Simulation summary

## AlSbO4 (P-42_1m, No. 113)
QSGW results
minimum direct band gap (QSGW): 3.70 eV

## VP4 (C2/c, No. 15)
r2SCAN results
density: 3.51 g/cm3
E_coh per atom: 4.09 eV atom⁻¹

## Al8Ti8Ta5Nb3O48 (Cm, No. 8)
r2SCAN results
formation enthalpy: -3.19 eV atom⁻¹

## NaAlGe3 (Pnma)
HSE06+D3 results
calculated bandgap energy: 0.00 eV

## LaTaO4 (P2/c)
HSE06 results
calculated minimum vertical gap between the valence and conduction bands: 5.82 eV

## K5CuO2(O2) (P2_12_12_1, No. 19)
r²SCAN+U results
calculated bandgap energy: 1.73 eV

## La4In3 (R-3, No. 148), wavelength: 350, thickness: 10
PBEsol results
lowest principal plasma energy: 1.56 eV
ω_p,mid/ω_p,max (principal values): 0.83
reflectance (350 nm): 48 %
−Re(ε)/Im(ε) at a wavelength of 350 nm: 0.40
lightness index L*: 84
a* (redness/greenness): 0.00

## CsScTe2 (R-3m, No. 166)
r²SCAN+rVV10 results
mean atomic volume: 35.4 A^3/atom

## PbSnW2O8 (P2_1, No. 4)
HSE06 results
calculated bandgap energy: 4.64 eV

## In4Se5 (C2, No. 5), temperature: 600, bands: hse06, carriers: electrons, doping: 19
phonons at Γ and the response to a field (r²SCAN+rVV10) results
static dielectric constant used in AMSET: 20.4
effective polar optical phonon energy: 14 meV

## LuSc3O6 (Ia-3, No. 206)
PBE0 results
remark: without LO-TO splitting
highest optical phonon frequency at Γ: 666 cm-1

## W2AsTe4 (P-3m1, No. 164), temperature: 300
r²SCAN+rVV10 results
lattice thermal conductivity along the c axis at 300 K (BTE, r2SCAN): 0.96 W/m-K